{"compound": "HgCd3Te4 (mercury cadmium telluride)", "space_group": "I-42m, #121", "system": "(102) facet", "method": "r²SCAN", "surface energy [J/m²]": 0.24}
{"compound": "intermetallic HfIr (10-1)", "space_group": "P2_1/m, #11", "method": "r²SCAN", "surface energy [J/m²]": 2.01}
{"compound": "intermetallic ScW7Mo24 (211)", "space_group": "Fm-3m, #225", "method": "r²SCAN", "surface energy [J/m²]": 3.21}
{"compound": "BaSrZrNbO6", "space_group": "F-43m", "system": "(110) surface", "method": "r²SCAN+rVV10", "surface energy [J/m²]": 1.55}
{"compound": "Ti2Cr3Si (titanium chromium silicide)", "space_group": "P6_3/mmc, #194", "system": "(11-22) facet, nonmagnetic calculation", "method": "r²SCAN", "surface energy [J/m²]": 2.73}
{"compound": "ScTiN2 (scandium titanium nitride)", "space_group": "R-3m, #166", "system": "(01-18) facet", "method": "r²SCAN", "surface energy [J/m²]": 1.40}
{"compound": "edgarbaileyite (Hg6Si2O7)", "system": "(021) facet", "method": "r²SCAN", "surface energy [J/m²]": 0.44}
{"compound": "NiRhAs6 (nickel rhodium arsenide)", "space_group": "C2/m, #12", "system": "(10-1) facet, nonmagnetic calculation", "method": "r²SCAN+rVV10", "surface energy [J/m²]": 0.99}